Computed values

Task: estimate the HSE06+D3(BJ) result for C14H8S2 [P21/c].
Answer: bulk modulus K 11 GPa

Q: What does PET-OMat-S (machine-learned potential) give for V5Pd2 [I4/mmm]?
A: The bulk modulus K is 171 GPa.

Task: estimate the GGA-PBEsol result for Ag1 Pd4 Sn1 [F-43m].
Answer: bulk modulus K 146 GPa

Task: estimate the LDA result for As2 Pb1 Sn1 [R3m].
Answer: bulk modulus K 64 GPa

Task: estimate the MACE-MPA-0 (machine-learned potential) result for Ag2 Cd1 Ge1 Se1 Te3 [Cm].
Answer: bulk modulus K 35 GPa

Q: What does GGA-PBEsol give for Rb2 S4 Sr1 Zn2 [C2/m]?
A: The bulk modulus K is 27 GPa.

Task: estimate the r²SCAN result for Ge2 O6 Sn1 [P-31m].
Answer: bulk modulus K 232 GPa

Task: estimate the MACE-MPA-0 (machine-learned potential) result for O6 Ta1 Ti2 [P-31c].
Answer: bulk modulus K 185 GPa

Task: estimate the MACE-MPA-0 (machine-learned potential) result for Au2 C1 N1 Rh2 Sr4 [I4/mmm].
Answer: bulk modulus K 53 GPa

Q: What does HSE give for As1 In1 S3 Se1 [P1]?
A: The bulk modulus K is 16 GPa.

Q: What does r2SCAN+D3(BJ) give for As1 S2 [P21]?
A: The bulk modulus K is 17 GPa.

Task: estimate the GGA-PBEsol result for In2 O1 Sr6 [Fm-3m].
Answer: bulk modulus K 29 GPa

Q: What does GGA-PBEsol give for Cd1 S2 Se2 Zn3 [Pmm2]?
A: The bulk modulus K is 67 GPa.

Task: estimate the GFN1-xTB (tight binding) result for ST12 Si.
Answer: bulk modulus K 65 GPa
In the lab, Si (Fd-3m) shows a bulk modulus of 98 GPa (isothermal).

Task: estimate the MACE-MPA-0 (machine-learned potential) result for As4 Be1 Si2 Zn1 [P1].
Answer: bulk modulus K 75 GPa

Q: What does r²SCAN give for Pt2 Sn1 Sr5 [I4/mcm]?
A: The bulk modulus K is 35 GPa.

Task: estimate the r²SCAN result for Sb2 Sc3 Te1 [P-3m1] (on the lattice of Y3Sb2Te).
Answer: bulk modulus K 33 GPa

Q: What does MACE-MPA-0 (machine-learned potential) give for MgMn3SeTe3 [Amm2] (remark: not the ground state)?
A: The bulk modulus K is 38 GPa.

Task: estimate the GGA-PBEsol result for Ag2CoAl3 [P4/mmm].
Answer: bulk modulus K 129 GPa

Q: What does MACE-MPA-0 (machine-learned potential) give for F6 Ge1 Mn2 [P-31m]?
A: The bulk modulus K is 77 GPa.

Task: estimate the GGA-PBEsol result for Ga1 In1 P1 Sb1 [P2221] (on the lattice of InAlPSb).
Answer: bulk modulus K 56 GPa

Q: What does PET-OMat-S (machine-learned potential) give for Ti2TaMn [I4/mmm]?
A: The bulk modulus K is 155 GPa.

Task: estimate the PET-OMat-S (machine-learned potential) result for Au2 Fe1 In2 [P-3m1].
Answer: bulk modulus K 77 GPa

Q: What does PET-OMAD-S (machine-learned potential) give for Ir6 Nb1 Ti1 [P-6m2]?
A: The bulk modulus K is 319 GPa.